Calculated properties

r2SCAN on HSE06 geometries run on 4H-SiC in P63mc, vacancy of Si, 4H polytype, charge -1, spin 3/2, on the hexagonal site of Si, about C3v symmetry, nucleus: C with 4 Si at 1.88 to 1.90 Å, 2.96 Å from the atom with the most spin, mean of 3 alike (remark: in a test radical the isotropic part was over 25% off the all-electron value) finished: isotropic ¹³C hyperfine coupling a = 5.08 MHz, axial ¹³C hyperfine coupling b (A∥ = a + 2b) = 1.11 MHz